Simulation summary

r2SCAN+rVV10 in VASP predicts that W(NtBu)2(NMe2)2 adsorbed on fluorinated bixbyite Y2O3(111), with 3.1 bridging F per nm² (coverage 0.52 per nm², intact) (remark: not checked against measurements) has an adsorption energy (negative if bound) of -2.31 eV.
ωB97M-V//r2SCAN+rVV10 gives SiH₂Cl₂ on a Si(100)-(2×1) slab whose dimer atoms each carry one Br (coverage 0.85 per nm², intact) (remark: not checked against measurements) an adsorption energy (negative if bound) of -0.31 eV.
HSE06-D3//r2SCAN+rVV10 predicts that NH₂ on OCH₃-functionalized α-cristobalite SiO₂(101) (4.9 OCH₃ per nm²) (coverage 0.61 per nm², intact) (remark: not checked against measurements; at best metastable, as a reacted form is lower in r2SCAN+rVV10) has an adsorption energy (negative if bound) of -0.27 eV.
RPBE-D3//r2SCAN+rVV10 gives CH₄ adsorbed on hydroxylated α-Al₂O₃(0001), with 5.1 terminal OH and 5.1 bridging OH per nm² (coverage 0.73 per nm², intact) (remark: not checked against measurements) an adsorption energy (negative if bound) of -0.18 eV.